Computed values

PET-MAD-S 1.6 (machine-learned potential) predicts that the (100) surface of LaIr2In2 (I4/mmm) (8.6 Å film) has a surface energy of 1.20 J/m2.
r²SCAN+rVV10 gives a neutral Te interstitial in MgMnTeO6 (P312) (27-atom cell) (remark: not the ground state) a computed gap between filled and empty levels of 0.165 eV.
r²SCAN+D3(BJ) predicts that CdI2-type HfS2 has a volume of 22.2 Å³/atom.
EV93 gives CaPtO3 (P6322) a mean electronic relative permittivity of 4.518 and a long-wavelength refractive index (mean over directions) of 2.126.